Simulation summary

1. C₇H₃ClN₄ (space group P2₁/c, no. 14): r2SCAN+rVV10 C 2p orbital occupancy per atom 2.4, normalized first moment of the occupied C 2p projected density of states about the VBM -5.71 eV, H 1s orbital occupancy per atom 0.5, normalized first moment of the occupied H 1s projected density of states about the VBM -7.00 eV, N 2p orbital occupancy per atom 3.3, normalized first moment of the occupied N 2p projected density of states about the VBM -4.29 eV